Q: What does HSE06 on r2SCAN+rVV10 geometries give for lanthanum-doped HfO₂ in the polar Pca2_1 phase, La on 12.5% of cation sites with compensating V_O on 3.12% of O sites ((001) film, 0% biaxial strain, one Hf₂₈La₄O₆₂ SQS) (remark: not checked against measurements)?
A: The calculated energy band gap (counting any defect levels) is 5.5 eV.

Task: estimate the HSE06 on r2SCAN+rVV10 geometries result for wurtzite-type GaN with lanthanum substituted on 16.7% of the cation sites ((0001) film, -2% biaxial strain, one Ga₄₀La₈N₄₈ SQS, lowest-barrier unconstrained switching path found, 48 f.u.).
Answer: calculated energy band gap (at the transition state) 2.4 eV

Q: What does HSE06 on r2SCAN+rVV10 geometries give for rutile-type TiO₂ with 2 substitutional Ga on the Ti sublattice and 1 vacancy on the O sublattice per 12-formula-unit cell (lowest-energy ordering found, stress-free Pmm2 structure) (remark: not checked against measurements)?
A: The calculated energy band gap is 3.5 eV.

Q: What does HSE06 on r2SCAN+rVV10 geometries give for polar orthorhombic (Pca21) Hf0.5Zr0.5O2 with Sc on 12.5% of the cation sites and compensating vacancies on 3.12% of the O sites (stress-free, one quasi-random Hf14Zr14Sc4O62 cell, uniform polarization reversal through the tetragonal structure)?
A: The calculated energy band gap (at the transition state) is 5.5 eV.

Task: estimate the HSE06 on r2SCAN+rVV10 geometries result for wurtzite-type AlN with lanthanum substituted on 33.3% of the cation sites ((0001) film, -3% biaxial strain, one Al₃₂La₁₆N₄₈ SQS) (remark: this method missed its lab check).
Answer: calculated energy band gap (counting any defect levels) 3.0 eV

Task: estimate the HSE06 on r2SCAN+rVV10 geometries result for magnesium- and niobium-codoped wurtzite GaN, with 25% and 12.5% of cation sites occupied, respectively (zero external stress, random alloy modelled by one Ga₃₀Mg₁₂Nb₆N₄₈ SQS) (remark: this method missed its lab check).
Answer: calculated energy band gap (counting any defect levels) 2.4 eV

Task: estimate the DD-PBE0 on r2SCAN+rVV10 geometries result for Ruddlesden-Popper Sr5Ti4O13 ((001) film at 0% biaxial strain, space group Ccce) (remark: not checked against measurements).
Answer: calculated energy band gap 3.4 eV

Q: What does rev-vdW-DF2 give for a 4-layer stack of H-MoTe2 in AbA BcB CaC AbA stacking (stacking order: bottom → top, anions: uppercase) (remark: not checked against measurements)?
A: The calculated energy band gap is 0.8 eV.

Q: What does DFT-LDA give for P42/nmc tetragonal Hf₀.₅Zr₀.₅O₂ containing 3.12% magnesium and 3.12% tungsten on the metal sites (zero external stress, random alloy modelled by one Hf₁₅Zr₁₅MgWO₆₄ SQS) (remark: not checked against measurements)?
A: The calculated energy band gap (counting any defect levels) is 2.8 eV.

Task: estimate the HSE06 on r2SCAN+rVV10 geometries result for ZrO₂ + 3.12 at.% Ca (cation basis), orthorhombic Pbca, antipolar, with 1.56% of O sites empty to balance the dopant charge (in-plane lattice fixed to the polar phase's (001) plane at +2% biaxial strain, most stable orientation of this phase, one Zr₃₁CaO₆₃ special quasirandom structure) (remark: not checked against measurements).
Answer: calculated energy band gap (counting any defect levels) 5.3 eV

Q: What does HSE06 on r2SCAN+rVV10 geometries give for polar orthorhombic (Pca21) Hf0.5Zr0.5O2 with Y on 6.25% of the cation sites and compensating vacancies on 1.56% of the O sites ((001) film at -2% biaxial strain, one quasi-random Hf15Zr15Y2O63 cell, uniform polarization reversal with the polar and spacer layers swapping roles)?
A: The calculated energy band gap (at the transition state) is 5.2 eV.

Task: estimate the HSE06 on r2SCAN+rVV10 geometries result for Ga,Sc-codoped polar orthorhombic (Pca2_1) ZrO₂ with Ga on 6.25% and Sc on 6.25% of the cation sites and compensating vacancies on 3.12% of the O sites (fully relaxed at zero stress, one Zr₂₈Ga₂Sc₂O₆₂ special quasirandom structure, uniform switching path that exchanges the polar and spacer layers) (remark: the polar phase is strongly distorted).
Answer: calculated energy band gap (at the transition state) 4.5 eV

Q: What does HSE06 on r2SCAN+rVV10 geometries give for wurtzite GaN with B on 16.7% of the cation sites ((0001) film at 0% biaxial strain, one quasi-random Ga40B8N48 cell, uniform polarization reversal through the layered hexagonal structure)?
A: The calculated energy band gap (at the transition state) is 3.2 eV.

Task: estimate the r2SCAN+rVV10 result for a bilayer of α-In2Se3-type In2S3 (fourfold side down) in AbBcA CbBaC stacking (stacking order: bottom → top, anions: uppercase) (remark: not checked against measurements; rough, as the gap is nearly or fully closed; a layer's own planes slip at some shifts, so it may keep its form only by symmetry).
Answer: calculated energy band gap 0.1 eV

Task: estimate the HSE06 on r2SCAN+rVV10 geometries result for calcium- and silicon-codoped wurtzite AlN, with 16.7% and 16.7% of cation sites occupied, respectively ((0001) film, -2% biaxial strain, one Al₃₂Ca₈Si₈N₄₈ SQS) (remark: this method missed its lab check).
Answer: calculated energy band gap (counting any defect levels) 3.8 eV

Task: estimate the HSE06 on r2SCAN+rVV10 geometries result for antipolar orthorhombic (Pbca) ZrO₂ co-doped with 6.25 cat.% Al and 6.25 cat.% Ta (zero external stress, random alloy modelled by one Zr₂₈Al₂Ta₂O₆₄ SQS) (remark: not checked against measurements).
Answer: calculated energy band gap (counting any defect levels) 5.2 eV